Simulation summary

| Formula | Space group | Functional | Spin splitting of the valence band [meV] | Valence-band spin-splitting strength α_v [eV Å] | Spin splitting of the conduction band [meV] | Conduction-band spin-splitting constant α [eV Å] |
|---|---|---|---|---|---|---|
| LiSrC3O3N3 | C2/c, monoclinic | r²SCAN + spin-orbit coupling | 0.00 | 0.00 | 0.00 | 0.00 |